DFT results

Formula & Space group & Theory & K$_{0}$ [GPa] \\
\hline
SnPt$_{3}$S$_{4}$Se$_{4}$ & P-3m1, no. 164 & rVV10 & 49 \\
Mg3La3Ir2Au & P-62m & PET-OMAD-S (machine-learned potential) & 74 \\